DFT results

compound  space group  system  method  remark  result  observed
orthorhombic SrSnO3  Pnma  Ta substituting for Sn, 1 in 8  vdW-DF-cx  -  calculated widest gap near the Fermi level 2.041 eV; calculated gap between filled and empty levels 0.000 eV  SrSnO3 (Pnma): optical gap 3.88 eV (298 K, direct allowed transition, undoped, UV-visible absorption)
In$_{2}$SnGeTe$_{4}$  P2/m  bismuth on the tellurium site (next to 2 Ge, 3 In and 1 Sn), 6.25% Bi doping  r2SCAN  -  lattice constant a 7.577 Å; lattice constant b 4.388 Å; lattice constant c 7.601 Å; mean distance from the doped site to its 6 nearest neighbours 3.091 Å; change in volume per atom 0.051 %  -
delafossite CuAlO2  R-3m  (11-20) surface, 7.1 Å film  HSE06  -  calculated smallest direct gap 2.959 eV  -
Ca3CdO2S2  Pmm2  -  HSE06  -  formation energy -2.2 eV per atom  -
HfPd  Cmcm  zinc on the palladium site, 1-in-12 replacement  LDA  -  density of states within about 0.4 eV of the Fermi level 0.800 states/eV per atom  -
NaLiO$_{2}$  Cmcm  -  r2SCAN  -  calculated band gap 2.7 eV  -
Pt$_{2}$AuAg$_{3}$  P$\bar{3}$m1  -  r2SCAN+D3(BJ)  -  formation energy -0.1 eV per atom  -
DyNi2Si2(100) slab  I4/mmm, #139  3.9 Å thick  PBEsol  -  surface energy 1.9 J/m²  -
ScPtGe  Pnma  (001) surface, 11.1 Å film  HSE03  doubtful: it includes the strain energy of another functional's geometry  surface energy 1.8 J/m²  -
AcZn$_{2}$PN$_{4}$  I$\bar{4}$2m  neutral zinc vacancy, calculated in a cell of 32 atoms  r2SCAN  -  mean outward shift of the defect site's first shell of neighbours 0.190 Å; largest shift of a host atom 0.233 Å  -
BeInAlSe$_{4}$  I$\bar{4}$  -  RS-DDH  -  calculated widest gap near the Fermi level 2.718 eV; calculated gap between filled and empty levels 2.718 eV  -
InSeO3F(001) slab  P-1, #2  19.6 Å thick  HSE06  -  calculated band gap 4.5 eV  -
TiNb$_{2}$C$_{2}$  C2/c  silicon on the carbon site, 1-in-12 replacement  r2SCAN+SOC  doubtful: it includes the strain energy of another functional's geometry  substitution energy 3.4 eV  -
Ca$_{4}$Au$_{6}$In$_{2}$AlGa$_{7}$  I$\bar{4}$2m  -  r2SCAN  -  calculated band gap 0.0 eV  -
TlSbO$_{4}$(100) surface  Cmmm  slab thickness = 13.7 Å  r2SCAN  -  surface energy 1.8 J/m²  -
Ca$_{5}$Ir$_{2}$Bi  Fmmm  neutral iridium vacancy, calculated in a cell of 32 atoms  LDA  -  density of states within about 0.4 eV of the Fermi level 0.463 states/eV per atom  -
Ca$_{3}$YHf$_{2}$As$_{6}$  C2/m  -  PBEsol  -  bulk modulus 72 GPa  -
KTlCu$_{2}$Cl$_{4}$(100) surface  I222  slab thickness = 11.0 Å  WC  doubtful: it includes the strain energy of another functional's geometry  surface energy 0.2 J/m²  -
Pt$_{6}$PdAl  P4/mmm  neutral platinum-on-aluminum antisite defect, calculated in a cell of 32 atoms  LDA  -  density of states within about 0.4 eV of the Fermi level 1.063 states/eV per atom  -
Ba4PtPdBr2  P2/m  neutral Ba vacancy (next to 3 Br, 1 Pd and 2 Pt), 32-atom cell, from the pure elements  N12  doubtful: it includes the strain energy of another functional's geometry  formation energy 2.0 eV  -
Na$_{2}$Li$_{2}$IrO$_{4}$(001) surface  C2/m  slab thickness = 18.0 Å  HISS  -  largest spin moment on one atom 0.639 μB  -
Zr$_{3}$CuAl$_{3}$Si$_{2}$  P$\bar{6}$2m  -  LDA  doubtful: it includes the strain energy of another functional's geometry  formation energy -0.7 eV per atom  -
Co$_{5}$NiIn$_{2}$  I4/mmm  -  SevenNet-0 (machine-learned potential)  doubtful: the cell and its end members may not have kept one structure  energy of mixing from Ni3In and Co3In in the Pm-3m structure 4.484 meV/atom  -
MoIr$_{5}$(010) surface  C2/m  slab thickness = 3.8 Å  HSE12+SOC  -  density of states within about 0.2 eV of the Fermi level 0.856 states/eV per atom  -